r2SCAN predicts that YSe2 (space group P21/c, monoclinic) has a first-order pressure coefficient of the electronic gap of -62.1 meV/GPa, a computed band gap volume deformation potential of 4.59 eV, a computed logarithmic volume derivative of the minimum direct bandgap of 2.82 eV and a bulk modulus B of 74.0 GPa.
r2SCAN+rVV10 gives C6H6N2S (space group P21/c, monoclinic) a first-order pressure coefficient of the electronic gap of 9.0 meV/GPa, a computed band gap volume deformation potential of -0.11 eV, a computed logarithmic volume derivative of the minimum direct bandgap of 0.06 eV and a bulk modulus B of 12.5 GPa.
r2SCAN+rVV10 predicts that Cu2MgSiTe3S (space group Cm) has a first-order pressure coefficient of the electronic gap of 30.4 meV/GPa, a computed band gap volume deformation potential of -1.83 eV and a bulk modulus B of 60.1 GPa.
r2SCAN+rVV10 gives C20H14F4I2N4O2 (space group P-1, triclinic) a first-order pressure coefficient of the electronic gap of -144 meV/GPa, a computed band gap volume deformation potential of 1.58 eV, a computed logarithmic volume derivative of the minimum direct bandgap of 1.47 eV and a bulk modulus B of 10.9 GPa.
r2SCAN predicts that Al2CrS4 (space group P-1, triclinic) has a first-order pressure coefficient of the electronic gap of -68.6 meV/GPa, a computed band gap volume deformation potential of 4.48 eV, a computed logarithmic volume derivative of the minimum direct bandgap of 3.48 eV, a log-log slope of magnetic moment versus volume of 0.32 and a bulk modulus B of 65.3 GPa.
r2SCAN+rVV10 predicts that C13H16AgBrN2 (space group P-1, triclinic) has a first-order pressure coefficient of the electronic gap of -85.7 meV/GPa, a computed band gap volume deformation potential of 0.76 eV, a computed logarithmic volume derivative of the minimum direct bandgap of 1.84 eV and a bulk modulus B of 8.9 GPa.
r2SCAN gives NaB15 (space group I212121, orthorhombic) a first-order pressure coefficient of the electronic gap of -0.4 meV/GPa, a computed band gap volume deformation potential of 0.08 eV, a computed logarithmic volume derivative of the minimum direct bandgap of -0.62 eV and a bulk modulus B of 201 GPa.
r2SCAN predicts that Na3AlP2 (space group Ibam, orthorhombic) has a first-order pressure coefficient of the electronic gap of 34.5 meV/GPa, a computed band gap volume deformation potential of -0.98 eV, a computed logarithmic volume derivative of the minimum direct bandgap of -4.48 eV and a bulk modulus B of 28.4 GPa.
r2SCAN gives LiCa2AuN2 (space group P42/mnm, tetragonal) a first-order pressure coefficient of the electronic gap of -9.2 meV/GPa, a computed band gap volume deformation potential of 0.73 eV, a computed logarithmic volume derivative of the minimum direct bandgap of 0.73 eV and a bulk modulus B of 79.2 GPa.
r2SCAN gives Rb2K2RuO4 (space group C2/m, monoclinic) a first-order pressure coefficient of the electronic gap of 9.6 meV/GPa, a computed band gap volume deformation potential of -0.30 eV, a computed logarithmic volume derivative of the minimum direct bandgap of -0.54 eV, a log-log slope of magnetic moment versus volume of 0.09 and a bulk modulus B of 31.4 GPa.
r2SCAN predicts that BaScF5 (space group C2/c, monoclinic) has a first-order pressure coefficient of the electronic gap of 41.5 meV/GPa, a computed band gap volume deformation potential of -3.57 eV, a computed logarithmic volume derivative of the minimum direct bandgap of -2.26 eV and a bulk modulus B of 85.9 GPa.
r2SCAN predicts that PbLu2S4 (space group Pnma) has a first-order pressure coefficient of the electronic gap of 31.7 meV/GPa, a computed band gap volume deformation potential of -2.01 eV, a computed logarithmic volume derivative of the minimum direct bandgap of 1.37 eV and a bulk modulus B of 63.4 GPa.
r2SCAN+rVV10 gives nissonite (Cu2Mg2(PO4)2(OH)2·5H2O) a first-order pressure coefficient of the electronic gap of 19.8 meV/GPa, a computed band gap volume deformation potential of -1.44 eV, a computed logarithmic volume derivative of the minimum direct bandgap of -1.44 eV, a log-log slope of magnetic moment versus volume of 0.05 and a bulk modulus B of 72.7 GPa.
r2SCAN gives Ag2BeGeS4 (space group I-4, tetragonal) a first-order pressure coefficient of the electronic gap of 44.9 meV/GPa, a computed band gap volume deformation potential of -3.18 eV, a computed logarithmic volume derivative of the minimum direct bandgap of -3.18 eV and a bulk modulus B of 70.8 GPa.
r2SCAN predicts that Ag2ZrS3 (space group C2/m, monoclinic) has a first-order pressure coefficient of the electronic gap of -69.1 meV/GPa, a computed band gap volume deformation potential of 1.74 eV, a computed logarithmic volume derivative of the minimum direct bandgap of 1.28 eV and a bulk modulus B of 25.2 GPa.
r2SCAN predicts that PdP2 (space group C2/c, monoclinic) has a first-order pressure coefficient of the electronic gap of -24.6 meV/GPa, a computed band gap volume deformation potential of 2.63 eV, a computed logarithmic volume derivative of the minimum direct bandgap of 3.85 eV and a bulk modulus B of 107 GPa.
r2SCAN predicts that Mg3N2 (space group R-3c, rhombohedral) has a first-order pressure coefficient of the electronic gap of 44.0 meV/GPa, a computed band gap volume deformation potential of -5.33 eV, a computed logarithmic volume derivative of the minimum direct bandgap of -5.33 eV and a bulk modulus B of 121 GPa.
r2SCAN gives YCuSe2 (space group P3m1) a first-order pressure coefficient of the electronic gap of -30.3 meV/GPa, a computed band gap volume deformation potential of 2.05 eV, a computed logarithmic volume derivative of the minimum direct bandgap of -2.39 eV and a bulk modulus B of 67.9 GPa.
r2SCAN+rVV10 predicts that Sr3GeO (space group Pnma) has a first-order pressure coefficient of the electronic gap of -48.3 meV/GPa, a computed band gap volume deformation potential of 2.46 eV, a computed logarithmic volume derivative of the minimum direct bandgap of 2.46 eV and a bulk modulus B of 50.9 GPa.
r2SCAN+rVV10 gives C8H3BrO4Zn (space group P21/c, monoclinic) a first-order pressure coefficient of the electronic gap of -172 meV/GPa, a computed band gap volume deformation potential of 2.47 eV, a computed logarithmic volume derivative of the minimum direct bandgap of 2.15 eV and a bulk modulus B of 14.4 GPa.
r2SCAN gives Ca3B2S6 (space group C2/c, monoclinic) a first-order pressure coefficient of the electronic gap of -33.8 meV/GPa, a computed band gap volume deformation potential of 1.51 eV, a computed logarithmic volume derivative of the minimum direct bandgap of 1.64 eV and a bulk modulus B of 44.6 GPa.
r2SCAN+rVV10 gives Y2GeBr2 (space group R-3m, rhombohedral) a first-order pressure coefficient of the electronic gap of -65.0 meV/GPa, a computed band gap volume deformation potential of 1.67 eV, a computed logarithmic volume derivative of the minimum direct bandgap of 1.05 eV and a bulk modulus B of 25.8 GPa.
r2SCAN+rVV10 gives C14H10N2O (space group P-1) a first-order pressure coefficient of the electronic gap of -53.5 meV/GPa, a computed band gap volume deformation potential of 0.64 eV, a computed logarithmic volume derivative of the minimum direct bandgap of 0.47 eV and a bulk modulus B of 11.9 GPa.
In experiments on BeTe (F-43m), the bulk modulus is 66.8 GPa. r2SCAN predicts that B3 BeTe has a first-order pressure coefficient of the electronic gap of -40.2 meV/GPa, a computed band gap volume deformation potential of 2.39 eV, a computed logarithmic volume derivative of the minimum direct bandgap of 0.95 eV and a bulk modulus B of 59.3 GPa.
r2SCAN+rVV10 predicts that BaLaAuTeS2 (space group Cmcm, orthorhombic) has a first-order pressure coefficient of the electronic gap of 43.1 meV/GPa, a computed band gap volume deformation potential of -1.64 eV, a computed logarithmic volume derivative of the minimum direct bandgap of -1.69 eV and a bulk modulus B of 38.0 GPa.
r2SCAN gives BiScO3 (space group Pnma, orthorhombic) a first-order pressure coefficient of the electronic gap of 5.2 meV/GPa, a computed band gap volume deformation potential of -0.83 eV, a computed logarithmic volume derivative of the minimum direct bandgap of -0.54 eV and a bulk modulus B of 160 GPa.
r2SCAN+U gives Ba2YCoO5 (space group P21/c, monoclinic) a first-order pressure coefficient of the electronic gap of -13.1 meV/GPa, a computed band gap volume deformation potential of 1.09 eV, a computed logarithmic volume derivative of the minimum direct bandgap of 1.32 eV, a log-log slope of magnetic moment versus volume of 0.04 and a bulk modulus B of 83.2 GPa.
r2SCAN+U gives MgNiMn3O8 (space group R-3m, rhombohedral) a first-order pressure coefficient of the electronic gap of -21.4 meV/GPa, a computed band gap volume deformation potential of 2.35 eV, a computed logarithmic volume derivative of the minimum direct bandgap of -0.05 eV, a log-log slope of magnetic moment versus volume of 0.33 and a bulk modulus B of 110 GPa.
r2SCAN gives Ga4SnO8 (space group C2/m) a first-order pressure coefficient of the electronic gap of 49.9 meV/GPa, a computed band gap volume deformation potential of -7.83 eV, a computed logarithmic volume derivative of the minimum direct bandgap of -7.88 eV and a bulk modulus B of 157 GPa.
r2SCAN+rVV10 gives Sb2Te5 (space group C2/m, monoclinic) a first-order pressure coefficient of the electronic gap of -389 meV/GPa, a computed band gap volume deformation potential of 2.21 eV, a computed logarithmic volume derivative of the minimum direct bandgap of 2.14 eV and a bulk modulus B of 5.7 GPa.
r2SCAN predicts that CuAuSe2S2 (space group P21/m) has a first-order pressure coefficient of the electronic gap of -74.5 meV/GPa, a computed band gap volume deformation potential of 2.61 eV, a computed logarithmic volume derivative of the minimum direct bandgap of 1.62 eV and a bulk modulus B of 35.0 GPa.
r2SCAN predicts that CaPdIrO6 (space group P-31c, trigonal) has a first-order pressure coefficient of the electronic gap of -0.6 meV/GPa, a computed band gap volume deformation potential of 0.06 eV, a computed logarithmic volume derivative of the minimum direct bandgap of -0.06 eV, a log-log slope of magnetic moment versus volume of 0.18 and a bulk modulus B of 98.8 GPa.